Calculated properties

CH₂CO* → CH₂* + CO* on Ru(101̄1) by RPBE//rev-vdW-DF2 (remark: the saddle is mainly another motion than the bond's breaking) -> intrinsic activation energy of the surface step, from the adsorbed reactant 0.72 eV, apparent activation energy relative to the gas-phase reactant -0.78 eV
wurtzite AlN in P63mc, B on Al's site next to a vacancy of Al, charge -2, spin 1/2, about C1 symmetry, nucleus: Al with 4 N at 1.87 to 1.92 Å, 4.29 Å from the atom with the most spin by r2SCAN on HSE06 geometries -> ²⁷Al nuclear quadrupole coupling constant (NQCC) 2.37 MHz, spin-up minus spin-down electron count in the atom's Voronoi cell 0.011 electrons
amorphous SiO2 with 4.1 OH per nm², etch step (*O)2SiF2 + HF(g) → (*O)SiF3 + *OH (HF breaking the Si-O back bond), at a site where one Si atom starts bonded to F at 1.58, F at 1.58, O at 1.59, O at 1.61 Å, 1.45 nm² cell by RPBE//r2SCAN+rVV10 (remark: not checked against measurements; one patch of a glass that a learned potential made; one site of one small amorphous model; the surface is metastable, as it has a lower form) -> adsorption energy of the reactant in the initial state, negative when bound 0.21 eV, E(product) − E(separated reactants) -0.08 eV, product energy relative to the isolated reactants, at the most favourable site found -0.58 eV
glassy InGaZnO₄, Zn atom (neighbours O at 1.95, 1.99, 2.04 and 2.09 Å; nearest metal Ga at 2.78 Å; 2.13 Å from the defect) at an O vacancy (charge +2; the missing O was bonded to 1 Ga and 3 Zn; nearest metals Zn at 2.1 Å, Zn at 2.6 Å, Zn at 2.7 Å, Ga at 2.9 Å and In at 3.5 Å) by r2SCAN meta-GGA (remark: such values missed their lab check; a learned potential made the glass) -> ⁶⁷Zn quadrupolar coupling constant C_Q 21.9 MHz, electric-field-gradient (EFG) asymmetry η 0.32
threefold-coordinated (sp²) amorphous BN, reaction B-N + H2 → B-H + H-N of one molecule with one B-N bond, for one 1.48 Å B–N bond chosen for its low-energy transition state, attacked B coordinated by 3 N, leaving N by 3 B, B–N–B angles 102° and 143° to that bond by rev-vdW-DF2 on r2SCAN+rVV10 geometries (remark: barely checked against measurements; the glass is a bond-switching model; probably about 0.2 eV too low, to judge by coupled cluster on molecules; the highest of 3 saddles; the H passes by way of another atom) -> energy of the activated complex relative to the free gas and the bare glass 0.18 eV, energy barrier relative to the most stable pre-reaction complex at the bond 0.37 eV
a-InGaZnO (In:Ga:Zn = 2:1:1), O atom (bonded to 3 In and 1 Ga at 1.88 to 2.39 Å), undefected host, quenched structure no. 5 by r2SCAN meta-GGA (remark: such values missed their lab check; a learned potential made the glass; the sign means little, as η is near 1) -> C_Q(¹⁷O) -1.39 MHz, electric-field-gradient (EFG) asymmetry η 0.96
gas-phase reaction Al(GeH3)Cl2 → AlCl2 + GeH3 by ωB97M(2)//PBE0-D3(BJ) (remark: not checked against measurements) -> bond strength as the dissociation enthalpy at T = 298 K 288.7 kJ/mol
a-InGaZnO (In:Ga:Zn = 1:1:2), O atom (neighbours Ga at 1.91 Å (which has 4 O), Zn at 2.01 Å (4 O), Zn at 2.06 Å (3 O), In at 2.19 Å (4 O); 2.62 Å from the defect) at an O vacancy holding one H (charge +1; as H on metal; the missing O was bonded to 2 In and 2 Zn; nearest metals Zn at 1.8 Å, In at 2.1 Å, In at 2.3 Å, Zn at 2.5 Å and In at 3.1 Å) by r2SCAN ΔSCF (remark: not checked against measurements; a learned potential made the glass; without the cell's charged background, about 0.2 eV higher per unit of positive charge) -> O 1s core-level binding energy shift relative to the O average in the defect-free film 0.75 eV
monoclinic hafnium(IV) oxide in P2₁/c, interstitial tantalum (Taᵢ), charge -2, spin 1/2, about C1 symmetry, nucleus: Ta with 5 O at 2.12 to 2.22 Å and 3 Hf at 2.56 to 2.84 Å, part of the defect and with the most spin by HSE06 hybrid DFT (remark: transition-metal guests' couplings missed their lab check; this charge is never the stable one; the orbital term is left out, and may be large; the isotropic part lacks core polarization; in a test radical the isotropic part was over 25% off the all-electron value) -> dipolar hyperfine coupling constant of ¹⁸¹Ta (T in A∥ = a_iso + 2T) 40.2 MHz
ruthenium monosilicide (RuSi) in Pm3̄m, isolated [110] nanowire with a diameter of 0.48 nm, made, 6 atoms per unit cell, composition Ru₃Si₃ by r2SCAN meta-GGA -> fractional coordination loss 1 − ⟨Z⟩/Z_bulk of the ideal cut (neighbors within 3.03 Å) 57 %, proportion of under-coordinated atoms in the unrelaxed, as-cut geometry 100 %
pristine RuAl(110), O atom (in CO; bonded to C; one of 2 alike) of reacted W(CO)6 (split into C4O4W (on Al and Ru) and 2 × CO (on Ru)), adsorbate coverage of 1.00 per nm² by RPBE ΔSCF on r2SCAN+rVV10 geometries (remark: its lab check passed, but had no case like this; other products may be lower) -> O 1s core-level binding energy relative to EF (calibrated against one experimental peak) 531.66 eV
aqueous cleavage of the Si-F bond of Si(SiH3)3-F (a cluster model of silicon after a halogen's etch) by water (helped by F⁻), 1 M etchant, 3 more waters treated explicitly, associative channel by ωB97M-V/C-PCM//B3LYP-D4 (remark: this method missed its lab check) -> relative Gibbs energy of the pre-reactive complex (25 °C, separated reactants as zero) 21.4 kJ/mol, free energy of TS1 with respect to the isolated reactants at 25 °C (Si–O formation with 2 H transfers) 44.0 kJ/mol, ΔGIM relative to the sum of the isolated reactants (adduct intermediate, T = 25 °C) 32.2 kJ/mol, free energy of the second transition state (Si–F bond breaking) relative to the isolated reactants at 25 °C 48.3 kJ/mol, ΔG(separated reactants → product complex) at 25 °C 18.2 kJ/mol
*MoCl₅ → *MoCl₄ + *Cl over Mo(110) by rev-vdW-DF2 (remark: this method puts whole depositions too far uphill) -> ΔrE for separately adsorbed species -1.35 eV
glassy In₂O₃, In atom (bonded to 6 O; 3.82 Å from the defect) at an O vacancy holding one H (charge +1; as H on metal; the missing O was bonded to 3 In; nearest metals In at 2.1 Å, In at 2.3 Å, In at 3.1 Å, In at 3.7 Å and In at 3.9 Å) by LAK on r2SCAN geometries (remark: such values missed their lab check, which had only other elements; a learned potential made the glass; includes a lasting rearrangement of the glass) -> ¹¹⁵In quadrupolar coupling constant C_Q -165 MHz
elemental tantalum (Ta) in Im3̄m, free-standing (110) nanofilm (thickness 1.4 nm), 6 monolayers, 300 K, transport along [11̄1̄] by r2SCAN meta-GGA (remark: not checked against measurements) -> G_ball/W 24.1 G₀/nm, Sharvin conductance per unit area 1.33 ×10¹⁵ S/m², ballistic conductance per unit area normalised by its bulk value 0.780, ratio of electrical conductivity to that of the bulk for a common constant relaxation time 0.616
splitting of a free CF₃NO molecule into neutral CF₃N and O fragments, parent molecule: trifluoronitrosomethane by B2GP-PLYP-D3(BJ)//ωB97X-D3(BJ) (remark: not checked against measurements) -> BDE(0 K) 4.84 eV
bare Cu(111), reaction Ru(EtCp)2 → C14H17Ru* + H* (by C-H scission; Ru(EtCp)2 = bis(ethylcyclopentadienyl)ruthenium) at a full inhibitor layer of benzenethiol (bound by PhSH → C6H5S* + ½ H2; 5.4 per nm²), less one molecule per cell,, 1.48 nm² cell by rev-vdW-DF2//r2SCAN+rVV10 (remark: not checked against measurements; an unconfirmed saddle; the inhibitors move aside, over an unknown barrier) -> transition-state energy referenced to the reactants at infinite separation 2.46 eV, activation barrier from the adsorbed state 2.98 eV, ΔETS, inhibited minus uninhibited surface, each at its best site 2.12 eV
Si₀.₅Ge₀.₅(100) 2×1 with a single H bonded to each dimer atom, etch step (*Si)2(*SiH)GeF + HF(g) → (*Si)2GeF2 + *SiH2 (HF breaking the Ge-Si dimer bond), initial Ge site coordination: 1 F at 1.76 Å + 3 Si at 2.40/2.41/2.45 Å, A_cell = 1.22 nm² by r2SCAN+rVV10 (remark: one random arrangement of the alloy) -> zero-point energy correction to the activation barrier, relative to the adsorbed state -0.10 eV, ZPVE correction to the saddle-point energy relative to isolated reactants -0.02 eV, ΔZPE of adsorption before reaction 0.08 eV, zero-point correction to ΔEr, infinitely separated reactants to product 0.02 eV
L21 GaVNi₂, crystal structure from r2SCAN by HSE06 + Boltzmann transport with a constant mean free path (remark: the same calculation in r2SCAN missed its lab check; the lattice has imaginary phonons at 295 K in one or more functionals) -> Hall carrier density at 295 K from the absolute value of the average Hall coefficient 2.26 ×10²² cm⁻³, carrier Hall mobility normalised to a mean free path of 1 nm at 295 K 2.41 cm² V⁻¹ s⁻¹
gaseous P(iPr)Cl2, name: dichloro(isopropyl)phosphine by r2SCAN-D4//ωB97X-D3(BJ) (remark: this method's mean absolute error is over its lab check's limit) -> IP_vert 9.05 eV
inward transport of atomic hydrogen at the IrSi (011) facet terminated by silicon, axes b < a < c, the most weakly bound atom of an adsorbed layer of 10.2 H atoms/nm² (8 per cell), with the others left on the surface, from its most stable site on the surface to that up to 2.15 Å deep, no tunneling by r2SCAN+rVV10 + harmonic transition-state theory on rescaled rev-vdW-DF2 geometries and vibrations (remark: not checked against measurements) -> log₁₀(k/s⁻¹) at 200 °C -3.5, log₁₀(k/s⁻¹) at 300 °C -0.6, log₁₀(k/s⁻¹) at 400 °C 1.4
gaseous W(CO)5(NCMe), name: (acetonitrile)pentacarbonyltungsten by ωB97M-V without VV10//ωB97X-D3(BJ) -> μ 8.65 D
amorphous gallium-zinc oxide (5:1 Ga:Zn), Ga atom (neighbours O at 1.92, 1.94, 1.96, 2.01 and 2.02 Å; nearest metal Ga at 3.00 Å; 3.81 Å from the defect) at an O vacancy (charge +1; the missing O was bonded to 2 Ga and 1 Zn; nearest metals Ga at 1.6 Å, Ga at 1.7 Å, Zn at 2.2 Å, Ga at 2.9 Å and Ga at 3.2 Å) by LAK on r2SCAN geometries (remark: a learned potential made the glass; this form is never the stable one in HSE06) -> Ns↑ − Ns↓ in the atom's PAW sphere 0.003 electrons, p spin population ρp inside the atom's PAW sphere 0.002 electrons, d contribution to the atomic spin moment inside the PAW sphere 0.001 electrons
bare TiN(100), reaction Zr(NMe2)4 → C8H23N4Zr* + H* (by C-H scission, on the surface's metal atoms; Zr(NMe2)4 = tetrakis(dimethylamido)zirconium) at a full inhibitor layer of butanethiol (bound by BuSH → C4H9S* + ½ H2; 5.6 per nm²), 1.78 nm² cell, gas at 10 Pa by transition-state theory on rev-vdW-DF2//r2SCAN+rVV10 (remark: not checked against measurements; from a constrained structure, not a true saddle; the inhibitors move aside, over an unknown barrier; the reference layer relaxed to a lower form; with estimated vibrations) -> Ea(from adsorbed state, 250 °C) in the Arrhenius rate law 5.02 eV, log10 of the first-order rate constant for reaction of the adsorbed species, in s⁻¹, at 250 °C -40.9, log10 of the reactive sticking coefficient at 250 °C -56.3
gaseous APTES, name: (3-aminopropyl)triethoxysilane by PBE0-D3(BJ)//ωB97X-D3(BJ) -> IP_vert 8.56 eV, first adiabatic ionization energy 7.65 eV
gas-phase Ir(CO)(NO) fragmentation yielding Ir(NO) and CO by PBE0-D3(BJ)//ωB97X-D3(BJ) (remark: not checked against measurements) -> BDE(0 K) 2.75 eV
Hf on Se's site in free-standing monolayer 2H-WSe2 by r2SCAN+rVV10 (remark: such values missed their lab check) -> (+1/0) CTL above the VBM 0.02 eV, donor ionization energy (+1/0) 1.68 eV, (+1/0) transition level referenced to vacuum -5.32 eV
elemental silicon-I, substitutional nickel (NiSi), charge -2, spin 1, about C3v symmetry, nucleus: Si with 4 Si at 2.36 to 2.37 Å, 3.8 Å from the atom with the most spin, mean of 6 alike by HSE06 hybrid DFT (remark: the isotropic part lacks core polarization) -> eigenvalue of A(²⁹Si) closest to zero -12.0 MHz, ²⁹Si hyperfine parameter A2 (principal values ordered by magnitude) -12.6 MHz, largest-magnitude principal value of the ²⁹Si hyperfine tensor -16.6 MHz
short-circuited IrO₂(100)/Pca2_1-Hf₀.₅Zr₀.₅O₂(001)/IrO₂(100) heterostructure with each electrode terminated by its O plane, 4 cation planes thick, ordered alloy, rutile IrO2 strained to fit the film, abrupt single-domain model, polarization counted from cubic fluorite, polarity named as it started, at the interface that the polarization points away from by r2SCAN+rVV10 (remark: not checked against measurements; the film distorted out of its phase; the film reconstructed here) -> density of atomic contacts across the interface between film-side O and electrode-side Ir 7.6 per nm², shortest contact distance between film O and electrode Ir atoms 1.90 Å, average length of interfacial contacts between O atoms of the film and Ir atoms of the electrode 1.97 Å, density of atomic contacts across the interface between film-side Hf and electrode-side O 6.3 per nm², shortest contact distance between film Hf and electrode O atoms 2.11 Å, average length of interfacial contacts between Hf atoms of the film and O atoms of the electrode 2.31 Å
wurtzite-structured AlN(0001) thin film with tungsten-terminated WN(0001) top and bottom electrodes shorted together, tFE = 8 cation layers, WN (NiAs type) strained to match the FE, single domain, abrupt metal/FE interfaces by PBEsol on r2SCAN+rVV10 geometries (remark: the same calculation in r2SCAN+rVV10 missed its lab check; includes any change in the interface's bonding) -> ΔφBn on switching P from pointing toward the electrode to pointing away from it -0.71 eV
F adatom on Co(0001) by optB88-vdW//rev-vdW-DF2 (remark: the same calculation in rev-vdW-DF2 missed its lab check) -> adsorption energy (negative values indicate binding) -4.39 eV, formation energy relative to HF(g) and H₂(g) -0.60 eV
a-InGaZnO (In:Ga:Zn = 3:1:1), O atom (of a hydroxyl; neighbours In at 2.20 Å (which has 5 O), In at 2.21 Å (6 O), In at 2.38 Å (6 O); H at 1.009 Å; 1.01 Å from the defect) at interstitial H (charge +1; as a hydroxyl; nearest metals In at 2.6 Å, In at 2.6 Å, In at 2.8 Å, In at 2.9 Å and In at 3.1 Å) by LAK with a full core hole on r2SCAN geometries (remark: such values missed their lab check; a learned potential made the glass) -> chemical shift of the O K absorption edge onset vs. the same atom with the defect absent 2.07 eV, defect-induced shift of the same atom's O K-edge absorption centroid 1.30 eV